First-principles data

| Crystal | Symmetry | System | Method | Result |
|---|---|---|---|---|
| CsK2Sb | Fm-3m | -1% biaxial strain in the (001) plane | GGA-PBEsol | ΔE vs. the undeformed cell 0.622 meV/atom; half-trace of the in-plane stress tensor (compression negative) -0.239 GPa |
| B2 O6 Pb1 Sn1 | R-3, rhombohedral | uniaxial strain ∥ [0001]: +3%, transverse dimensions constant | r²SCAN | ΔE vs. the undeformed cell 3.980 meV/atom; uniaxial normal stress (compression negative) 3.450 GPa |
| θ-Al2O3 | - | -1% biaxial strain parallel to (001) | LDA | ΔE vs. the undeformed cell 2.424 meV/atom; half-trace of the in-plane stress tensor (compression negative) -3.848 GPa |
| Bi1 In2 Pt4 Sb1 Ti4 | I-4, tetragonal | [110] axis strained uniaxially by +3% | r²SCAN | ΔE vs. the undeformed cell 8.373 meV/atom; uniaxial normal stress (compression negative) 4.491 GPa |
| VMnIrNi | Pmmm | +1% uniaxial strain along [100] | MACE-MPA-0 (machine-learned potential) | ΔE vs. the undeformed cell 0.876 meV/atom; uniaxial normal stress (compression negative) 2.250 GPa |
| Pb2 S2 Se1 Sn2 Te1 | Pm, monoclinic | [100] axis strained uniaxially by -1.2% | rVV10 | ΔE vs. the undeformed cell 0.308 meV/atom; uniaxial normal stress (compression negative) -0.277 GPa |
| RbBe2F5 | C2 | +4.5% shear strain between [010] and [100] | PET-MAD-S 1.6+D3(BJ) (machine-learned potential) | ΔE vs. the undeformed cell 1.698 meV/atom; shear stress 0.930 GPa |
| Pb2 S3 Sn1 | Immm, orthorhombic | under biaxial strain of +1.5% in the (010) plane, other dimensions fixed | GGA-PBEsol | ΔE vs. the undeformed cell 5.487 meV/atom; half-trace of the in-plane stress tensor (compression negative) 2.247 GPa |
| Ag2CdGeSeTe3 | Cm | +2% uniaxial strain along [100] | r²SCAN | ΔE vs. the undeformed cell 1.473 meV/atom; uniaxial normal stress (compression negative) 0.763 GPa |
| In1 N2 Sc1 | I4_1/amd, tetragonal | under biaxial strain of +1.5% in the (001) plane, other dimensions fixed | PET-MAD-S 1.6+D3(BJ) (machine-learned potential) | ΔE vs. the undeformed cell 7.304 meV/atom; half-trace of the in-plane stress tensor (compression negative) 6.324 GPa |
| Au1 P1 S2 | Pm, monoclinic | +2% biaxial strain parallel to (100) | vdW-DF2 | ΔE vs. the undeformed cell 5.713 meV/atom; half-trace of the in-plane stress tensor (compression negative) 1.815 GPa |
| Bi1 F6 Tl1 | R-3, rhombohedral | under biaxial strain of +2.4% in the (10-10) plane, other dimensions fixed | GGA-PBEsol | ΔE vs. the undeformed cell 2.184 meV/atom; half-trace of the in-plane stress tensor (compression negative) 0.753 GPa |